ABC-type thermal ALD of Mo on Mo(110) (A = Mo(CO)6, B = O3, C = H2), doses: 10 Pa for 2 s then 100 Pa for 10 s then 100 Pa for 10 s, with 5 s purges / a mean-field microkinetic model on r²SCAN+rVV10//rev-vdW-DF2 (worse than guessing on published processes) (remark: this model missed its lab check; the model has no sink for the precursor's carbon, so any that stays limits growth; saturation is unsure, as dense layers rebuild the surface; unlimited, CVD-like growth from an endless supply of gas, with solid C favoured) / net Mo atom uptake per ALD cycle at 400 °C 100000 atoms/nm²